First-principles data

According to r²SCAN, Sr2Pd6P3 (space group P-62m) has an imaginary part of the interband dielectric function at 0.5 eV of 43, an imaginary part of the interband dielectric function at 0.75 eV of 34, an imaginary part of the interband dielectric function at 1 eV of 25, an imaginary part of the interband dielectric function at 1.25 eV of 26, an imaginary part of the interband dielectric function at 1.5 eV of 21 and an imaginary part of the interband dielectric function at 2 eV of 17.
At the r2SCAN+U+rVV10 level, LiTlMnCl6 (space group P312) shows a mean net atomic charge of Li from Bader analysis of 0.91 e, a mean net atomic charge of Tl from Bader analysis of 1.42 e, a mean net atomic charge of Mn from Bader analysis of 1.48 e and a mean net atomic charge of Cl from Bader analysis of -0.63 e.
At the r²SCAN level, Sr3Pd4Al2 (space group C2/m) shows an ε′(633 nm) of -7.2 and an imaginary part of the dielectric function at 633 nm of 7.2.
According to r²SCAN, Mg8RhPd2 (space group Immm) has a Fermi-level DOS projected onto Rh 4d orbitals (per eV per Rh atom) of 0.45 and a Fermi-level DOS projected onto Pd 4d orbitals (per eV per Pd atom) of 0.11.
According to HSE06, NaLiCoO3 (space group C2/c) has a computed band gap Eg of 2.27 eV.
According to r2SCAN+rVV10, PtGe2Te2Se2 (space group C2/m) has a rigidity modulus of 25.0 GPa, a Young's modulus of elasticity of 61.1 GPa, a Poisson's coefficient ν of 0.22, a calculated density of 7.06 g/cm^3, a B of 27.5 GPa and a universal anisotropy index A^U of 2.7.
According to r²SCAN, La2InSi2 (space group P4/mbm) has a principal component of the electric field gradient at the lanthanum site of 9.80 ×10²¹ V/m², an asymmetry parameter η of the La EFG tensor of 0.35, a magnitude of e²qQ/h at the La site of 48.8 MHz, a highest-frequency La NQR line of 10.3 MHz, a principal component of the electric field gradient at the indium site of -9.74 ×10²¹ V/m² and an asymmetry parameter η of the In EFG tensor of 0.00.
At the r²SCAN level, RhAu3Zn6 (space group P21/m) shows a bare plasma frequency ωpl of 5.55 eV, a √⟨v_F²⟩ of 8.20 ×10⁵ m/s, an interconnect figure of merit ρλ of 14.1 ×10⁻¹⁶ Ω m², an ωp,min of 4.53 eV, an ωp,max of 6.15 eV and a ρλ product along the best axis of 12.2 ×10⁻¹⁶ Ω m².
At the r²SCAN level, LaHfPd6 (space group P4/mmm) shows an elastic constant C11 of 224 GPa, an elastic constant C12 of 107 GPa, an elastic constant C13 of 111 GPa, an elastic constant C33 of 217 GPa, an elastic constant C44 of 67.3 GPa and an elastic constant C66 of 74.5 GPa.
At the r2SCAN+rVV10 level, Cs2MgCd2Te4 (space group C2/m) shows a formation energy per atom of -0.95 eV/atom.
At the r²SCAN level, BaAg2GeS4 (space group I222) shows a formation energy relative to the convex hull of 0.0 meV/atom, an E_coh of 3.87 eV/atom and a calculated density of 4.81 g/cm^3. As measured, BaAg2GeS4 (tetragonal, I-42m) has a density of 4.93 g/cm³ (calculated from X-ray cell).
At the r²SCAN level, Mo6Mn6P7 (space group P-6) shows a Mn–P nearest-neighbor distance of 2.31 angstrom and a Mo–P nearest-neighbor distance of 2.43 angstrom.
At the r2SCAN+rVV10 level, Ag(XeF2)2(PF6) (space group I4/mcm) shows a 2p-projected electron count per F site in the occupied bands of 5.5 and a mean energy of the filled fluorine 2p states measured from the valence band edge of -4.24 eV.
According to r2SCAN+U+rVV10, KFe2Cl6 (space group P-1) has a mean net atomic charge of K from Bader analysis of 0.89 e, a mean net atomic charge of Fe from Bader analysis of 1.50 e and a mean net atomic charge of Cl from Bader analysis of -0.65 e.
According to r²SCAN, SrCo2Al9 (space group P6/mmm) has a CIELAB lightness L* of 82, an a* of -2, a CIELAB yellow-blue coordinate b* of 3 and a CIELAB chroma C* of 4.
According to r²SCAN, Mo2Co3Ir3 (space group P-6m2) has a worst-axis resistivity scaling figure of merit ρ0 × λ of 16.9 ×10⁻¹⁶ Ω m² and a current spin polarization of 0.0 %.